Calculations on FeTi2NbO8 [Amm2] with PBEsol, on the structure from r2SCAN+U, of the electrons alone, at long wavelengths yield a refractive index n (PBEsol) of 2.981 and a PBEsol-calculated refractive-index anisotropy Δn of 0.213.